1. orthorhombic TiGeO4 (Cmmm), uniaxial [001] strain of +1.5%: BLYP energy relative to the unstrained cell 2.521 meV/atom, uniaxial stress, positive in tension 5.032 GPa
2. wurtzite indium(III) phosphide (P63mc), under uniaxial strain of +1.5% in the [1-100] direction, other dimensions fixed: GFN1-xTB (tight binding) energy relative to the unstrained cell 1.830 meV/atom, uniaxial stress, positive in tension 1.487 GPa
3. Sn5S2Te3 (Cm), +2% biaxial strain in the (001) plane: SevenNet-0 (machine-learned potential) energy relative to the unstrained cell -1.418 meV/atom
4. KTe (Pbam), -1.6% biaxial strain in the (001) plane: DFT (PBEsol) energy relative to the unstrained cell 1.870 meV/atom, mean in-plane stress, positive in tension -0.561 GPa
5. cubic Ag3SO4F (P-43m), uniaxial [110] strain of -2%: TM energy relative to the unstrained cell 0.434 meV/atom, uniaxial stress, positive in tension -0.505 GPa
6. trigonal Zn6S3Se2Te (P3m1), (0001)-plane biaxial strain: +1.5%, cell clamped out of plane: DFT-LDA energy relative to the unstrained cell 4.988 meV/atom, mean in-plane stress, positive in tension 2.413 GPa
7. monoclinic Zn6S5Te (Cm), uniaxial [010] strain of +2%: r2SCAN+D4 energy relative to the unstrained cell 2.307 meV/atom, uniaxial stress, positive in tension 1.770 GPa
8. orthorhombic BaCu2HfS4 (I222), under uniaxial strain of +2.4% in the [100] direction, other dimensions fixed: r2SCAN meta-GGA energy relative to the unstrained cell 3.551 meV/atom, uniaxial stress, positive in tension 1.940 GPa
9. tetragonal thorium nitride bromide (P4/nmm), ε_biax = -1.5% in the (001) plane: DFT (PBEsol) (remark: doubtful: it relaxed to a cell whose proportions differ from the given one's by over 8%) energy relative to the unstrained cell 3.966 meV/atom, mean in-plane stress, positive in tension -1.988 GPa
10. triclinic GaPOS3 (P1), uniaxial [001] strain of -2.4%: SevenNet-0 (machine-learned potential) energy relative to the unstrained cell 1.047 meV/atom, uniaxial stress, positive in tension -0.637 GPa
11. rhombohedral ordered PbS0.25Se0.5Te0.25 (R3m), ε_biax = +3% in the (11-20) plane: r2SCAN meta-GGA energy relative to the unstrained cell 10.50 meV/atom, mean in-plane stress, positive in tension 1.680 GPa
12. tetragonal Al3BN2P2 (P-4m2), (001)-plane biaxial strain: +2.4%, cell clamped out of plane: optB88-vdW energy relative to the unstrained cell 14.87 meV/atom, mean in-plane stress, positive in tension 7.335 GPa
13. φ-AgIn2 (I4/mcm), -3% biaxial strain in the (001) plane: HSE06 hybrid DFT (remark: doubtful: the k-mesh, or the interpolation on it, may be too coarse) energy relative to the unstrained cell 8.326 meV/atom
14. triclinic Sr4ZrPb3O12 (P-1), ε_biax = -1.6% in the (010) plane: r2SCAN meta-GGA energy relative to the unstrained cell 5.493 meV/atom, mean in-plane stress, positive in tension -3.871 GPa
15. rhombohedral Bi2Se3 (R-3m), +2.4% uniaxial strain along [11-20], other dimensions held: r2SCAN+D3(BJ) energy relative to the unstrained cell 4.260 meV/atom, uniaxial stress, positive in tension 1.926 GPa
16. triclinic LaSeO3F (P-1), uniaxial [001] strain of -1.5%: SevenNet-0 (machine-learned potential) energy relative to the unstrained cell 1.760 meV/atom, uniaxial stress, positive in tension -1.929 GPa
17. AlN (F-43m), -0.75% uniaxial strain along [111]: MEAM (force field) energy relative to the unstrained cell 0.473 meV/atom, uniaxial stress, positive in tension -1.934 GPa
18. tetragonal ordered In0.5Al0.5P (I-42d), ε_biax = -1.5% in the (001) plane: DFT (PBEsol) energy relative to the unstrained cell 3.695 meV/atom, mean in-plane stress, positive in tension -1.675 GPa
19. aluminum arsenide, (110)-plane biaxial strain: +1.5%, cell clamped out of plane: PET-OMat-S (machine-learned potential) energy relative to the unstrained cell 5.334 meV/atom, mean in-plane stress, positive in tension 2.336 GPa
20. hexagonal ordered Si0.5Sn0.5 (P63mc), (0001)-plane biaxial strain: +2%, cell clamped out of plane: MS-PBEl energy relative to the unstrained cell 10.04 meV/atom, mean in-plane stress, positive in tension 2.929 GPa
21. indium(III) antimonide-IV (Cmcm), uniaxial [100] strain of -1.2%: PET-OMat-S (machine-learned potential) energy relative to the unstrained cell 1.175 meV/atom, uniaxial stress, positive in tension -1.127 GPa
22. trigonal ZrTi2Pt3Si3 (P3m1), ε_biax = +1% in the (0001) plane: r2SCAN meta-GGA energy relative to the unstrained cell 3.433 meV/atom, mean in-plane stress, positive in tension 3.096 GPa
23. rhombohedral BeHg2ZnTe4 (R3m), ε_biax = +1.2% in the (10-10) plane: r2SCAN meta-GGA energy relative to the unstrained cell 2.164 meV/atom, mean in-plane stress, positive in tension 0.945 GPa
24. rhombohedral In5Ga2Sb3As4 (R3m), under uniaxial strain of -3.6% in the [0001] direction, other dimensions fixed: HSE06 hybrid DFT energy relative to the unstrained cell 12.89 meV/atom, uniaxial stress, positive in tension -4.024 GPa